1. Mg6CdO7 (R-3m): TASK effective mass of electrons 0.83 m_0